{"formula": "the gas-phase dissociative electron attachment e⁻ + BCl2(dmp) → BCl(dmp)⁻ (as loosely held pieces) + Cl", "case": "dmp: 3-dimethylaminopropyl", "xc": "ωB97M-V//ωB97X-D3(BJ)", "remark": "not checked against measurements", "thermodynamic threshold energy at 0 K [eV]": 5.44}
{"formula": "gas-phase dissociative electron attachment e⁻ + GeH2(NMe2)2 → GeH(NMe2)2 + H⁻", "xc": "B2GP-PLYP-D3(BJ)//ωB97X-D3(BJ)", "remark": "not checked against measurements", "thermodynamic threshold energy at 0 K [eV]": 2.84}
{"formula": "reaction SiCl* + H* → HCl* + Si* on Rh(211)", "xc": "rev-vdW-DF2", "remark": "this method missed its lab check; the path may rise further; only an estimate, as no saddle converged; a reactant or product has no intact minimum", "activation barrier with respect to the separately adsorbed reactants [eV]": 3.03}
{"formula": "bare rutile TiO2(110)", "case": "ordered monolayer of the thiol C4H10S (R-SH → RS* + H*, R = butyl, H* on a surface anion), areal density 3.49 nm⁻², 2-molecule supercell", "xc": "r2SCAN+rVV10 on rev-vdW-DF2 geometries", "remark": "this kind of calculation missed its lab check; sensitive to the slab's thickness; such changes were mostly too negative; protons moved, so the layer isn't quite the equation's product", "coating-induced work function change Δφ from the vacuum level shift under flat-band conditions [eV]": -1.26}
{"formula": "gaseous H2NO", "case": "name: aminoxyl radical", "xc": "ωB97X-D3(BJ)", "net Hirshfeld charge on the N atom [e]": -0.07, "net Hirshfeld charge on the O atom [e]": -0.23, "per-atom H Hirshfeld charge [e]": 0.15, "Hirshfeld spin density on N": 0.38, "Hirshfeld spin density on O": 0.58, "Hirshfeld spin density on each hydrogen atom": 0.02}
{"formula": "the gas-phase dissociative ionization e⁻ + AsOCl → AsO⁺ + Cl + 2 e⁻", "xc": "PBE0-D3(BJ)//ωB97X-D3(BJ)", "remark": "not checked against measurements", "thermodynamic threshold energy at 0 K [eV]": 11.97}
{"formula": "amorphous Al2O3 with 7.2 OH per 100 Å² of surface", "case": "reaction MoCl5 → MoCl4* + Cl* at a full inhibitor layer of methanethiol (bound by MeSH + OH* → CH3S* + H2O; 4.5 per nm²), in-plane cell area 1.11 nm², pressure of the gas 10 Pa", "xc": "transition-state theory on rev-vdW-DF2//r2SCAN+rVV10", "remark": "not checked against measurements; from a constrained structure, not a true saddle; in the adsorbed product the ligand only bridges to the surface; one patch of a glass that a learned potential made; the product can fall back, so it assumes a further step that takes 1 s; the slab has a lower form; with estimated vibrations", "log10 of the site-normalized net reaction rate in s⁻¹ at 250 °C, with competing channels neglected": -20.8, "log10 of the site-normalized net reaction rate in s⁻¹ at 400 °C, with competing channels neglected": -19.2, "log10 of the site-normalized net reaction rate in s⁻¹ at 550 °C, with competing channels neglected": -18.2}
{"formula": "wurtzite CoO(0001) with 5.7 bridging OH per nm² (a model of cobalt's native oxide) versus methylated amorphous SiO2 (a model of SiOCH), with 2.8 Si-CH3 and 1.4 OH per nm²", "case": "initial uptake of bis(ethylcyclopentadienyl)ruthenium after the inhibitor acetylacetone (enol) (100 Pa; a layer with a one-molecule gap in each cell wherever it stays), precursor pressure of 10 Pa", "xc": "transition-state theory on optB88-vdW//r2SCAN+rVV10 (no better than guessing on published processes)", "remark": "r2SCAN+rVV10 missed its lab check on sticking probabilities; first steps on ideal surfaces, not a film's selectivity; one patch of a glass that a learned potential made; the slab may have a lower form; this approach missed its lab check on selectivity; this method nearly closes the oxide's gap; uptake on SiOCH may be too high; uptake on oxidised Co is rough", "log10 of the uptake rate on oxidised Co over that on SiOCH at 250 °C": 6.0, "log10 of the uptake rate on oxidised Co over that on SiOCH at 350 °C": 4.7}
{"formula": "bare Ru(0001)", "case": "reaction Zr(NMe2)4 → Zr(NMe2)3* + NMe2* (Zr(NMe2)4 = tetrakis(dimethylamido)zirconium), 1.01 nm² cell", "xc": "rev-vdW-DF2//r2SCAN+rVV10", "remark": "r2SCAN+rVV10 missed its lab check on barriers; crowded by its periodic images", "reaction barrier from the adsorbed state [eV]": 0.65, "E_TS relative to the separated reactants [eV]": -2.71}
{"formula": "an isolated pair of neutral Be and Al atoms", "case": "lowest electronic state found, relative to the separate atoms", "xc": "scalar-relativistic PBE0", "remark": "not checked against measurements", "V(r = 1.2 Å) [eV]": 11.88, "V(r = 1.3 Å) [eV]": 8.441, "V(r = 1.4 Å) [eV]": 5.794, "V(r = 1.5 Å) [eV]": 3.809, "V(r = 1.6 Å) [eV]": 2.370, "V(r = 1.8 Å) [eV]": 0.714}
{"formula": "wurtzite GaN", "sg": "P63mc, #186", "case": "point defect Cr_{Ga}, M_tot = 2 μ_B at q = +1, M_tot = 3 μ_B at q = 0", "xc": "HSE06", "total mass-weighted distortion ΔQ (+1/0) [amu^½ Å]": 1.31, "maximum ionic displacement between the +1 and 0 charge states [Å]": 0.15}
{"formula": "aqueous cleavage of the Si-O bond of Si(OSi(OH)3)2F-OSi(OH)3 (a cluster model of SiO2) by HF", "case": "with 3 extra explicit water molecules and 1 M etchant, via an associative route", "xc": "ωB97M-V/SMD//B3LYP-D4", "remark": "this method missed its lab check", "relative electronic energy of the product complex (separated reactants set to zero) [kJ mol⁻¹]": -51.4}
{"formula": "pair of neutral H and Cu atoms in vacuum", "case": "lowest potential curve found, separated-atom asymptote set to zero", "xc": "scalar-relativistic Hartree-Fock", "remark": "not checked against measurements", "V(r = 0.05 Å) [eV]": 5743.1, "V(r = 0.07 Å) [eV]": 3617.0, "V(r = 0.1 Å) [eV]": 2130.7, "V(r = 0.125 Å) [eV]": 1496.8, "V(r = 0.15 Å) [eV]": 1102.3, "V(r = 0.2 Å) [eV]": 645.1}
{"formula": "ferroelectric orthorhombic HfO2", "case": "point defect Si_{Hf}, lowest formation energy configuration for each q", "xc": "DD-r2SCAN", "remark": "not checked against measurements", "transition level ε(+1/0) measured from the VBM [eV]": 1.40, "∂(ε(+1/0) − E_VBM)/∂P [meV/GPa]": -5, "pressure coefficient of E_C − ε(+1/0) [meV/GPa]": 16}
{"formula": "cation-deficient rocksalt Al0.67Sc0.33N with 6.25% Ti and 2.08% compensating vacancies on the cation sublattice", "case": "fully relaxed, single Al28Sc16Ti3N48 SQS", "xc": "r²SCAN", "remark": "the same calculation in r2SCAN+rVV10 missed its lab check", "relative energy (wurtzite phase = 0) [meV per formula unit]": 86.6}
{"formula": "amorphous mixed oxide of indium, gallium and zinc in the atomic proportions 2:3:1", "case": "O atom (bonded to 2 Ga and 2 Zn; 2.42 Å from the defect) at interstitial H (charge +1; as a hydroxyl; nearest metals Ga at 2.4 Å, In at 2.4 Å, Zn at 2.5 Å, Ga at 2.6 Å and Ga at 2.9 Å)", "xc": "r²SCAN", "remark": "such values missed their lab check; a learned potential made the glass", "NQCC C_Q for ¹⁷O [MHz]": -2.71, "asymmetry parameter η of the electric field gradient tensor": 0.44}
{"formula": "NH2/NH-terminated amorphous Si3N4 (4.3 NH2/nm², 4.3 NH/nm²)", "case": "HfCl4 adsorbed on a full inhibitor layer of trichloro(propyl)silane (bound by Si(nPr)Cl3 + H* → SiC3H7Cl2* + HCl; 2.6 per nm²), in-plane cell area 1.16 nm², pressure of the gas 10 Pa", "xc": "transition-state theory on rev-vdW-DF2//r2SCAN+rVV10", "remark": "not checked against measurements; one patch of a glass that a learned potential made; the slab has a lower form; with estimated vibrations", "log10(equilibrium coverage) of the molecularly adsorbed species at 250 °C, as a fraction of sites and with reactions neglected": -9.4}
{"formula": "amorphous Ga-Zn-O with Ga:Zn = 1:1", "case": "O atom (neighbours Ga at 1.87 Å (which has 5 O), Zn at 1.92 Å (4 O), Zn at 1.95 Å (4 O); 5.95 Å from the defect) at an O vacancy holding one H (charge 0; as H on metal; the missing O was bonded to 2 Ga and 1 Zn; nearest metals Zn at 1.8 Å, Ga at 1.9 Å, Zn at 2.5 Å, Ga at 2.8 Å and Ga at 3.3 Å)", "xc": "HSE06 on r2SCAN geometries", "remark": "a learned potential made the glass; this form is never the stable one in HSE06", "N_s↑ − N_s↓ in the atom's PAW sphere [electrons]": 0.009, "α minus β p-electron population in the atom's PAW sphere [electrons]": 0.059}
{"formula": "amorphous mixed oxide of indium, gallium and zinc in the atomic proportions 2:1:2", "case": "O atom (bonded to 2 Ga and 1 Zn; 3.90 Å from the defect) at an O vacancy holding one H (charge +1; as H on metal; the missing O was bonded to 2 In and 2 Zn; nearest metals In at 2.1 Å, In at 2.3 Å, Zn at 2.5 Å, Zn at 3.1 Å and In at 3.7 Å)", "xc": "r²SCAN", "remark": "not checked against measurements; a learned potential made the glass; without the cell's charged background, about 0.2 eV higher per unit of positive charge; with the core hole its sign may differ", "ΔE_B(O 1s, initial state) with respect to the pristine-film O average [eV]": -0.42, "initial-state O 1s core-level binding energy shift relative to the same atom in the defect-free structure [eV]": -0.11}
{"formula": "Al,Y-codoped polar orthorhombic (Pca2_1) ZrO2 with Al on 6.25% and Y on 6.25% of the cation sites and compensating vacancies on 3.12% of the O sites", "case": "0 GPa, Zr28Al2Y2O62 quasirandom supercell, single configuration, single domain, 1-axis on the long axis, 3-axis on the polarization vector as defined from cubic fluorite", "xc": "r²SCAN", "remark": "not checked against measurements; a more distorted form of the stress-free polar phase is lower", "d33 piezoelectric coefficient [pm/V]": -3.5, "d31 piezoelectric coefficient [pm/V]": -4.9, "d32 piezoelectric coefficient [pm/V]": -1.8, "d15 piezoelectric coefficient [pm/V]": -5.5, "d24 piezoelectric coefficient [pm/V]": 10.9, "thin-film piezoelectric coefficient d33,f along c, substrate-clamped [pm/V]": -5.29}
{"formula": "single tantalum adatom at a close-packed step of W(110)", "xc": "RPBE", "step attachment energy at the ascending step edge, relative to the terrace (negative if bound to the step) [eV]": -0.664}
{"formula": "the reaction Al(Me-amd)Cl2* → AlCl2* + Me-amd* on Al/Sc-terminated Al3Sc(111)", "case": "Me-amd: N,N'-dimethylacetamidinate", "xc": "RPBE//rev-vdW-DF2", "transition-state energy relative to the gas-phase reactant [eV]": 0.51}
{"formula": "(2×1)-reconstructed Si(100) carrying one H on every dimer atom", "case": "etch step (*Ge)2(*SiH)SiH + H2O2(g) → (*Ge)2SiH(OH) + *SiH(OH) (H2O2 breaking the Si-Si dimer bond; Ge in place of two of the site's Si neighbours), 1.18 nm^2 surface supercell", "xc": "HSE06-D3(BJ)//r2SCAN+rVV10", "remark": "r2SCAN+rVV10 missed its lab check on barriers; a higher saddle may lie on the way; a lower path may exist; its electronic state is in doubt; other bonds change too; the etchant has already bound at the start; the saddle covers only part of the step; the saddle may be that of another motion", "activation barrier in the reverse direction [eV]": 5.98}
{"formula": "monoclinic HfZrO4", "sg": "Pc, #7", "case": "point defect W_{Hf}, M_tot = 2 μ_B at q = -2, M_tot = 1 μ_B at q = -3", "xc": "HISS", "remark": "one charge is never the lowest (negative U); from an extrapolated curve; such values missed their lab check", "E(q = -3, R_eq of q = -2) − E(q = -3, R_eq of q = -3) [eV]": 1.51, "mean number of phonons emitted (Huang–Rhys factor) on relaxing in charge state -3 from the charge -2 geometry": 70}